First-principles data

I adsorbed on clean NiAl(110), coverage 13.0 nm⁻², surface unit cell of 0.92 nm²
functional: r²SCAN+rVV10
remark: a rebuilt layer, which a real surface needn't reach; from a provisional projection
baseline mean ICOHP per surviving Al–Ni back bond, prior to modification, surface Al that goes on to bond 1 added I: -1.38 eV
mean ICOHP of the intact Al–Ni back bonds after modification, for surface Al bonded to 1 added I: -1.48 eV

atomic F adsorbed on Si-terminated hexagonal MoSi2(10-11)
functional: r²SCAN+rVV10//rev-vdW-DF2
remark: the same calculation in rev-vdW-DF2 missed its lab check on binding energies
Gibbs adsorption energy within the harmonic approximation at 200 °C and 10 Pa: -4.00 eV
Gibbs adsorption energy within the harmonic approximation at 300 °C and 10 Pa: -3.79 eV
Gibbs adsorption energy within the harmonic approximation at 400 °C and 10 Pa: -3.58 eV

D022 Al$_3$V in I4/mmm, no. 139, Al3Ti-type structure
functional: DFT (r2SCAN)
remark: not checked against measurements
ballistic conductance per unit area across the (001) plane: 0.0993 ×10¹⁵ S/m²
ballistic conductance per unit area across the (100) plane: 0.0719 ×10¹⁵ S/m²
ballistic conductance per unit area across the (110) plane: 0.0688 ×10¹⁵ S/m²
ballistic conductance per unit area across the (101) plane: 0.0797 ×10¹⁵ S/m²
ballistic conductance per unit area across the (111) plane: 0.0746 ×10¹⁵ S/m²
direction-averaged specific Sharvin conductance: 0.0831 ×10¹⁵ S/m²

C in Fd$\bar{3}$m, no. 227, Frank partial at the edge of a vacancy-type faulted loop, partial with b = 1/3⟨111⟩ bounding a (111) stacking fault, ξ ∥ ⟨110⟩, lowest-energy core of those found, dipole supercell with cores 11 Å apart
functional: DFT (r2SCAN)
remark: not checked against measurements; a split core, whose energy depends on the cell
E$_{core}$ (r$_c$ = b): 2.544 eV/Å
E$_{core}$ + E$_{el}$ + E$_{SF}$ per unit length of dislocation: 3.471 eV/Å

the gas-phase dissociative electron attachment e⁻ + InCl(NH3) → In(NH3) + Cl⁻
functional: CCSD(T)//ωB97X-D3(BJ)
remark: not checked against measurements
thermochemical threshold at 0 K: 1.01 eV

a-InGaZnO (In:Ga:Zn = 4:1:1), O atom (bonded to 1 In, 2 Ga and 1 Zn at 1.90 to 2.17 Å), non-defective cell, melt-quench realization 4
functional: HSE06 on r²SCAN geometries
remark: such values missed their lab check; a learned potential made the glass
¹⁷O C_Q: 3.29 MHz

Ru(C$_2$H$_5$)(CO)$_2$* on Ru(10$\bar{1}$1)
functional: rev-vdW-DF2
remark: this method missed its lab check; some starts fell apart, so it may be short-lived
formation energy referenced to solid Ru and gas-phase CH$_4$, H$_2$O and H$_2$: 2.82 eV

Mo(NH$_3$)Br$_3$ adsorbate on the mixed molybdenum/nitrogen termination of beta-Mo$_2$N(001)
functional: rev-vdW-DF2
remark: some starts fell apart, so it may be short-lived
nearest-neighbor distance from adsorbate Mo to surface Mo: 2.22 Å
shortest Br–Mo bond length between adsorbate and surface: 2.65 Å
longest Mo-Br bond length in the adsorbate: 2.64 Å
intra-adsorbate Mo–N bond length: 2.23 Å
intra-adsorbate N–H bond length: 1.03 Å